compound; space group; system; functional; result
Hf-Zr-W compound HfZrW4; F-43m, #216; under biaxial strain of +4.5% in the (001) plane; MACE-MPA-0 (machine-learned potential); volume 19.4 Å³ per atom
titanium molybdenum nitride TiMoN2; P3m1, #156; under biaxial strain of -4.5% in the (10-10) plane; WC; theoretical band gap 0.00 eV